Computed values

According to GW (G0W0@HSE06), Cs₂KCl₃ [P-3m1] (lattice parameters set to Cs₂KBr₃ values) has a calculated band gap of 7.66 eV.
At the AM05 level, Ta₄W₅ [P-3m1] shows a calculated band gap of 0.00 eV.